Within rev-vdW-DF2, SiN(CH3)2 adsorbed on the Ni/Si-terminated NiSi(111) surface is found to have a smallest bond length between N of the adsorbate and Si of the surface of 1.99 Å, a shortest adsorbate-surface Si-Si bond length of 2.30 Å, a smallest bond length between Si of the adsorbate and Ni of the surface of 2.35 Å, a carbon–nitrogen bond length in the adsorbate of 1.49 Å and a nitrogen–silicon bond length in the adsorbate of 1.91 Å.
Zr(NMe2)4 adsorbed on bare CoSi2(111), ending in a Si-Co-Si trilayer (undissociated, 0.91 molecules/nm²) was studied in rev-vdW-DF2, where its shortest N_ads–Si_surf bond distance equals 1.88 Å.
Within rev-vdW-DF2, SiHN(C(CH3)(NCH3))(CH3) adsorbed on Si-terminated MnP-type RhSi(011) (axes b < a < c) is found to have a smallest bond length between N of the adsorbate and Si of the surface of 1.86 Å, a smallest bond length between Si of the adsorbate and Rh of the surface of 2.29 Å, a longest C-N bond length in the adsorbate of 1.47 Å, a C-C bond length of the adsorbed species of 1.50 Å, a nitrogen–silicon bond length in the adsorbate of 1.84 Å and a silicon–hydrogen bond length in the adsorbate of 1.50 Å.
Within r2SCAN+rVV10, NH3 adsorbed on bare Si(100), with buckled dimers (p(2×2)) (coverage 0.85 per nm², intact) is found to have a shortest N_ads–Si_surf bond distance of 1.95 Å and a maximum change in N–H bond length upon adsorption of 0.008 Å.
SiF3N(CH3)2 on Si-terminated tetragonal MoSi2(112) was studied in rev-vdW-DF2, where its smallest bond length between N of the adsorbate and Si of the surface equals 2.14 Å, its carbon–nitrogen bond length in the adsorbate equals 1.50 Å, its nitrogen–silicon bond length in the adsorbate equals 1.77 Å and its longest Si-F bond length in the adsorbate equals 1.59 Å.
Within r2SCAN+rVV10, aniline adsorbed on dried amorphous SiO2, with strained, exposed Si and 1.4 free OH per nm² (undissociated, 0.69 molecules/nm²) (remark: one small patch, and a learned potential made the glass; the surface is metastable, as it has a lower form) is found to have a shortest N_ads–Si_surf bond distance of 1.92 Å, a maximum change in C–N bond length upon adsorption of 0.077 Å, a maximum change in C–C bond length upon adsorption of -0.013 Å and a maximum change in N–H bond length upon adsorption of 0.012 Å.
Within rev-vdW-DF2, CH3N on Si-terminated C54-TiSi2(111) is found to have a smallest bond length between N of the adsorbate and Si of the surface of 1.79 Å, a smallest bond length between N of the adsorbate and Ti of the surface of 2.16 Å, a carbon–hydrogen bond length in the adsorbate of 1.10 Å and a carbon–nitrogen bond length in the adsorbate of 1.47 Å.
SiF3N(CH3)2* on Si-terminated PtSi(011) (setting with b < a < c) was studied in rev-vdW-DF2, where its smallest bond length between N of the adsorbate and Si of the surface equals 2.06 Å, its carbon–nitrogen bond length in the adsorbate equals 1.51 Å, its nitrogen–silicon bond length in the adsorbate equals 1.79 Å and its longest Si-F bond length in the adsorbate equals 1.58 Å.
SiN(CH3)2* on Si-terminated IrSi(011) (setting with b < a < c) was studied in rev-vdW-DF2, where its smallest bond length between N of the adsorbate and Si of the surface equals 1.88 Å, its smallest bond length between Si of the adsorbate and Ir of the surface equals 2.36 Å, its shortest adsorbate-surface Si-Si bond length equals 2.88 Å, its longest C-N bond length in the adsorbate equals 1.49 Å and its nitrogen–silicon bond length in the adsorbate equals 2.06 Å.
Within rev-vdW-DF2, SiFN(CH3)2 adsorbed on Si-terminated NiSi2(111) is found to have a smallest bond length between N of the adsorbate and Si of the surface of 1.99 Å, a shortest adsorbate-surface Si-Si bond length of 2.39 Å, a smallest bond length between Si of the adsorbate and Ni of the surface of 2.48 Å, a carbon–nitrogen bond length in the adsorbate of 1.49 Å, a nitrogen–silicon bond length in the adsorbate of 1.90 Å and a silicon–fluorine bond length in the adsorbate of 1.64 Å.
atomic N adsorbed on β-Si3N4(0001) with 6.0 F and 6.0 NH per nm² (coverage 0.67 per nm²) was studied in r2SCAN+rVV10 (remark: a bond of the surface opens), where its shortest N_ads–Si_surf bond distance equals 1.70 Å and its shortest N(ads)–N(surf) bond equals 1.34 Å.
NH2 adsorbed on the Si-terminated TiSi(210) surface (b < c < a) was studied in rev-vdW-DF2, where its smallest bond length between N of the adsorbate and Si of the surface equals 1.88 Å, its smallest bond length between N of the adsorbate and Ti of the surface equals 2.16 Å and its longest N-H bond length in the adsorbate equals 1.03 Å.